First-principles data

With DFT (PBEsol), we obtain for a neutral Ir-on-Ga antisite in IrCoGa2 (Fm-3m) (32-atom cell) (remark: doubtful) a total magnetic moment per cell of 3.793 Bohr magnetons.
With vdW-DF2, we obtain for Ag substituting for Ir in Sr4IrO6 (R-3c) (1 in 4) (remark: doubtful: the moment doesn't fit the electron count, so bands are partly filled on this k-mesh) a total magnetic moment per cell of 4.209 Bohr magnetons and a maximum site-projected spin moment of 0.794 Bohr magnetons.
Calculations on Co substituting for Sn in Cu2HgSnTe4 (I-42m) (1 in 4) with r2SCAN+rVV10 (remark: doubtful: the moment doesn't fit the electron count, so bands are partly filled on this k-mesh) yield a total magnetic moment per cell of 1.864 Bohr magnetons and a maximum site-projected spin moment of 2.119 Bohr magnetons.
With optB88-vdW, we obtain for Sb(Co) in CoB₂O₄ (cobalt metaborate) (C2/c) (Sb doping level: 12.5%) (remark: not the ground state) a total magnetic moment per cell of 20 Bohr magnetons and a maximum site-projected spin moment of 2.571 Bohr magnetons.